Calculated properties

| Compound | Space group | Case | Theory | Calculated smallest direct gap [eV] |
|---|---|---|---|---|
| Sn2SiGe3Se12 | P1 | - | TASK | 2.093 |
| TaLaO$_4$ | I4$_1$/a, no. 88 | external pressure of 5 GPa | DFT (PBEsol) | 4.659 |